Computed values

## Sn3Ge5C2 (Imm2), (100) surface, 7.7 Å film
rev-vdW-DF2 results
work function: 4.20 eV

## Ta5Se2 (I4/mmm, no. 139), freestanding sheet, N = 2 layers
LDA results
work function: 4.06 eV

## Ni2CuIn (I4/mmm, no. 139), (1 0 0) facet, thickness t = 3.8 Å
PBEsol results
work function: 4.57 eV

## TiV2C2 (Immm), (010) surface, 4.0 Å film
PBEsol results
work function: 3.98 eV